DFT results

Task: estimate the DLPNO-CCSD(T)/CBS//B3LYP-D4 plus ωB97M-V/SMD solvation result for Ge(SiH₃)F₂-H + H2O (aqueous Ge-H cleavage, SiGe cluster model) (3 further explicit waters, in pure water, associative path) (remark: this method missed its lab check; the change with temperature is unreliable; ωB97M-V's barriers for Ge and SiGe are far above those from measured etch rates).
Answer: log10 of the reaction rate per bond in 1/s from the Eyring equation for pure water at 80 °C -8.2 and log10 of the reaction rate per bond in 1/s from the Eyring equation for pure water at 160 °C -5.8

Q: What does ωB97M-V//ωB97X-D3(BJ) give for gaseous ZrEtCl2 (name: dichloro(ethyl)zirconium) (remark: not checked against measurements)?
A: The vertical ionization energy is 6.90 eV, the adiabatic ionization energy is 6.78 eV and the vertical electron affinity is 0.51 eV.

Task: estimate the DFT (r2SCAN) result for a Ru substitutional on Ge in zinc-blende GeSi.
Answer: nearest-neighbour distance d_NN of Ru (neighbour: Si), charge 0 2.32 Å, ruthenium displacement from the lattice site in the 0 charge state 0.05 Å, nearest-neighbour distance d_NN of Ru (neighbour: Si), charge -1 2.29 Å and ruthenium displacement from the lattice site in the -1 charge state 0.13 Å

Q: What does ωB97M-V/SMD//B3LYP-D4 give for the third intermediate in the aqueous cleavage of the Si-O bond of Si(OH)F2-OH by F⁻ (3 further explicit waters, etchant at 1 mol/L, associative path; at this point: adduct)?
A: The WBI of the Si–O bond to the leaving group is 0.31, the IAO charge on the central Si atom is 1.94 e and the IAO charge on the leaving O is -0.71 e.

Task: estimate the rev-vdW-DF2//r2SCAN+rVV10 result for the etch step *Hf + *OH + HF(g) → *Hf-F + H2O(g) (HF turning OH into H2O; once the site has reacted with 1 HF) on bare monoclinic HfO2(001) (1.06 nm² cell) (remark: not checked against measurements; a better way to the gas may need less; a lower path may exist; the surface is metastable, as it has a lower form).
Answer: overall barrier height with desorption, max(E_j − E_i) for state j after state i 1.70 eV

Task: estimate the transition-state theory on r2SCAN+rVV10 result for MoO2Cl2 adsorbed on a full inhibitor layer of HCOOH (bound by HCOOH + OH* → CHO2* + H2O; 4.1 per nm²), less one molecule per cell, on amorphous SiO2 with 4.1 OH per nm² (1.45 nm² cell) (remark: not checked against measurements; one patch of a glass that a learned potential made; the slab has a lower form; with estimated vibrations).
Answer: Arrhenius parameter E_a of molecular desorption at 400 °C 1.02 eV, base-10 logarithm of the Arrhenius A factor for non-dissociative desorption in s⁻¹ at 400 °C 18.0, log10 k_des (k_des in s⁻¹) for desorption of the intact molecule at 250 °C 8.1, log10 k_des (k_des in s⁻¹) for desorption of the intact molecule at 400 °C 10.3 and log10 k_des (k_des in s⁻¹) for desorption of the intact molecule at 550 °C 11.7

Task: estimate the ωB97M-V/SMD//B3LYP-D4 result for the transition state in the aqueous cleavage of the Sn-O bond of Sn(OH)3-OSn(OH)3 (a cluster model of SnO2) by acid hydrolysis with H3O⁺ (1 further explicit water, etchant at 1 mol/L, hydrolysis; at this point: Sn-O breaks).
Answer: WBI of the Sn–O bond to the leaving group 0.04, IAO charge on the central Sn atom 2.02 e and IAO charge on the leaving O -0.89 e

Q: What does ωB97M-V//ωB97X-D3(BJ) give for the gas-phase dissociation SiMe2(SH)⁺ → SiMe2 + SH⁺ (remark: not checked against measurements)?
A: The dissociation energy D_0 is 6.98 eV.

Task: estimate the r2SCAN+rVV10 result for the reaction Si-N + H2O → Si-OH + H-N of one molecule with one Si-N bond in amorphous Si2N2O (at one 1.75 Å bond picked as typical, with the attacked Si bonded to 1 O and 3 N, and the leaving N to 3 Si at angles of 87° and 134° to the bond) (remark: a learned potential made the glass; other bonds change too).
Answer: zero-point contribution to the precursor-state energy (referenced to the gas-phase molecule and pristine glass) 0.09 eV

Q: What does optB88-vdW//rev-vdW-DF2 give for the decomposition of surface-bound SiF₂N(CH₃)₂ to surface-bound N(CH₃)₂ and SiF₂ on silicon-terminated tetragonal MoSi₂(112) (remark: not checked against measurements)?
A: The reaction energy for separately adsorbed reactants and products is 0.46 eV.

Q: What does ωB97X-D3(BJ) give for an intermediate local minimum on the gas-phase silylation path from Rh(CH₂CHCH₂)(CO)₂ + SiH₄ to Rh(SiH₃)(CO)₂ + CH₃CHCH₂ (singlet, whose only reacting bonds are the old Rh-C and the new Rh-Si)?
A: The ΔS with respect to the free reactants at 298 K and 1 bar is -141.6 J/(mol K), the r(Rh–H) for the extra bond linking the two reactants is 1.58 Å, the Rh-H Mayer bond order (extra bond between the reactants) is 0.77 and the net charge of the first reactant fragment from Hirshfeld population analysis is 0.22 e.

Q: What does PBE0-D3(BJ)/SMD//B3LYP-D4 give for aqueous acid attack by H₃O⁺ on cluster-modeled Nb₂O₅ (NbO(OH)₂-ONbO(OH)₂) with hydrolytic Nb-O bond rupture (3 further explicit waters, etchant at 1 mol/L, hydrolysis) (remark: this method missed its lab check; in ωB97M-V/SMD it lies below a neighboring minimum, so is no barrier from that side; includes the metal's uptake of water; the metal may hold too few waters; forms with a further bridge, which can be much lower, were left out)?
A: The Gibbs free energy of activation for Nb–O bond cleavage at 25 °C relative to the separated reactants is 36.9 kJ/mol.

Q: What does hybrid DFT (HSE06) give for an Au substitutional on Ga in hexagonal GaN (net spin 2 μB at charge 0 and 1 μB at charge -1)?
A: The acceptor ionization energy (0/-1) is 1.53 eV and the transition level ε(0/-1) measured down from the CBM is 1.69 eV.

Q: What does r2SCAN on r2SCAN+rVV10 geometries give for a C atom (bonded to O and 2 C; one of 6 alike) of gaseous tris(acetylacetonato)aluminium (Al(acac)3) (isolated molecule)?
A: The C Bader charge (ground state) is 0.74 e and the QTAIM charge of C in the presence of the core hole, including the hole's charge is -0.36 e.

Q: What does CCSD(T)//ωB97X-D3(BJ) give for the gas-phase electron-impact dissociative ionization CHF₂I + e⁻ → F⁺ + CHFI + 2e⁻?
A: The thermodynamic energy threshold E_thr at 0 K is 22.26 eV.

Q: What does DFT (PBEsol) give for an unsupported 1.8-nm-thick nanosheet with (110) faces, made of CoAl (Pm3̄m) (9 atomic layers, 300 K, current along [1-10]) (remark: not checked against measurements)?
A: The ballistic Landauer conductance per width is 7.99 G₀/nm, the ballistic conductance normalised to cross-sectional area is 0.345 ×10¹⁵ S/m², the (G_bal/A)/(G_bal/A)_bulk is 0.790 and the σ/σ_bulk (same constant τ) is 0.658.